Simulation summary

Compound, Space group, Method, Permittivity at 633 nm (ε1), Permittivity at 633 nm (ε2)
Ni₄InSn₆, I-42m, r²SCAN, -3.2, 19
Y₂Rh₂Sn₃, C2/m, r²SCAN, 1.7, 18
MgPd12In3, P4/mmm, r²SCAN, -8.0, 26
BaPd2Ga3, Cmcm, r²SCAN, -2.8, 19
TbMo₆Se₈ Chevrel phase, -, r²SCAN, 20, 11
Ca₃PdCu₈, R3m, r²SCAN, -6.5, 10
SrPdBi3, Pmn21, r2SCAN+rVV10, -2.0, 18
La2CuN, Cmcm, r²SCAN, -3.0, 9.0
AgSe₃, I4/mmm, r²SCAN, -23, 4.2
Fe2IrGa, F-43m, r²SCAN, -6.7, 29
ScTa₄S₈, P6₃/mmc, r²SCAN, 12, 8.7
Ca₃LaPt₂, Pmc2₁, r²SCAN, -8.1, 13